DFT results

| crystal | case | theory | density of states within about 0.4 eV of the Fermi level [states/eV per atom] | spin polarisation near the Fermi level [%] | largest spin moment on one atom [μB] | energy of mixing from Ta3CrSe8 and Ta3CrTe8 as such sheets [meV/atom] |
|---|---|---|---|---|---|---|
| Ta3CrTe3Se5 | sheet | DFT (LDA) | 0.388 | 14.21 | 1.420 | 2.164 |